compound & space group & system & theory & remark & result \\
\hline
MgSc$_{3}$Ru$_{2}$ intermetallic & P4/mmm, tetragonal & Ag-for-Mg substitution ($\mathrm{Ag_{Mg}}$), Ag doping level: 11.1% & r2SCAN & - & cell length a 3.234 angstrom; cell length c 10.74 angstrom; mean distance between the dopant and its 12 nearest neighbours 3.200 angstrom; relative change in volume per atom -0.974 % \\
Sr$_{2}$Au$_{3}$Ga$_{4}$Sb (strontium gold gallium antimonide) & C222, orthorhombic & Al-for-Ga substitution ($\mathrm{Al_{Ga}}$) (site 2 of 3), 1-in-12 replacement & PBEsol & doubtful: the k-mesh, or the interpolation on it, may be too coarse & cell length a 6.272 angstrom; unit-cell edge length b 6.315 angstrom \\
SrMo2Si2C & P4/mmm & N substituting for C, 1 in 4 & r2SCAN & - & cell length a 4.202 angstrom; cell length c 5.591 angstrom; mean distance between the dopant and its 4 nearest neighbours 2.096 angstrom; relative change in volume per atom -0.556 % \\
B2 VRu & Pm-3m & Mn substituting for V, 12.5% Mn & r2SCAN & doubtful: the cells may be in different spin or electronic states, so their differences needn't come from the stated change & cell length a 2.995 angstrom; mean distance between the dopant and its 8 nearest neighbours 2.613 angstrom; relative change in volume per atom 0.910 % \\
GaAl$_{2}$PAs$_{2}$ & P3m1, trigonal & Mg-for-Ga substitution ($\mathrm{Mg_{Ga}}$) (next to 1 As and 3 P), 1-in-8 replacement & r2SCAN & - & cell length a 3.973 angstrom; cell length c 19.48 angstrom; mean distance between the dopant and its 4 nearest neighbours 2.514 angstrom; relative change in volume per atom 0.765 % \\
Ta$_{3}$Mn intermetallic & Pm$\bar{3}$n, cubic & Nb-for-Ta substitution ($\mathrm{Nb_{Ta}}$), 1-in-24 replacement & r2SCAN & - & cell length a 5.067 angstrom; mean distance between the dopant and its 14 nearest neighbours 2.950 angstrom; relative change in volume per atom 0.012 % \\
WMoSTe2Se & Pm & - & HSE06+D3 & - & cell length a 5.751 angstrom; unit-cell edge length b 3.340 angstrom; cell length c 7.174 angstrom; D$_{calc}$ 7.954 g cm⁻³; average nearest-neighbor distance ⟨d$_{NN}$⟩ 2.512 angstrom; avg. distance from Se to its 3 NNs 2.509 angstrom \\
RaB$_{2}$SnO$_{6}$ & R$\bar{3}$, rhombohedral & - & r2SCAN & - & cell length a 5.085 angstrom; cell length c 17.93 angstrom \\
Tl$_{2}$TeCl$_{2}$Br$_{4}$ & C2/m, monoclinic & In-for-Tl substitution ($\mathrm{In_{Tl}}$), 1-in-8 replacement & r2SCAN & - & cell length a 12.60 angstrom; unit-cell edge length b 7.538 angstrom; cell length c 7.679 angstrom; mean distance between the dopant and its 11 nearest neighbours 3.685 angstrom; relative change in volume per atom 0.044 % \\
Ti$_{4}$C$_{3}$O & R$\bar{3}$m, rhombohedral & - & r2SCAN & - & cell length a 3.067 angstrom; cell length c 29.92 angstrom; D$_{calc}$ 4.978 g cm⁻³; average nearest-neighbor distance ⟨d$_{NN}$⟩ 2.115 angstrom; shortest interatomic distance 2.065 angstrom \\
rhombohedral MoS$_{2}$ & - & Bi-for-Mo substitution ($\mathrm{Bi_{Mo}}$), 1-in-12 replacement & r2SCAN+D3(BJ) & - & cell length a 3.249 angstrom; cell length c 18.27 angstrom; mean distance between the dopant and its 6 nearest neighbours 2.664 angstrom; relative change in volume per atom 3.806 % \\
Ru2CuAl6 & C2/m & - & r2SCAN & - & cell length a 8.948 angstrom; unit-cell edge length b 3.135 angstrom; cell length c 9.435 angstrom; D$_{calc}$ 5.725 g cm⁻³; average nearest-neighbor distance ⟨d$_{NN}$⟩ 2.574 angstrom; cell angle beta (conventional cell) 110.4 degrees \\